## Ta diffusion along the coincidence interface of Ru(0001) with Si-terminated 3C-SiC(111), matched at 4:3 surface cells, rotated by 30°, SiC strained by 1.4% and 1.4%
r²SCAN results
remark: this method missed its lab check; an idealized interface
energy of substitutional Ta above the most favourable Ta configuration there: 0.00 eV
excess energy of the Ta_Ru–V_Ru defect complex over the most favorable Ta state there: 2.03 eV